Calculated properties

Compound; System; Functional; Remark; Change in adsorption energy from the clean surface (positive if weaker) [eV]
MoO2(acac)2 adsorbed on Mo(321) precovered with 5.4 Al per nm²; 1.67 nm² cell, acac: acetylacetonate; r2SCAN+rVV10//rev-vdW-DF2; "the same calculation in rev-vdW-DF2 missed its lab check on clean surfaces; an adsorbed state may be short-lived; the clean surface was searched harder than the layer"; 1.20
SiH3SiH2 adsorbed on a Co/Si-terminated CoSi(100) slab already carrying 3.2 Me-amd per nm²; 1.56 nm² cell, Me-amd: N,N'-dimethylacetamidinate; r2SCAN+rVV10//rev-vdW-DF2; "the same calculation in rev-vdW-DF2 missed its lab check on clean surfaces; the layer has a lower arrangement that the search missed; the slab's lower magnetic state isn't used; the clean surface's cell may differ in width"; 2.00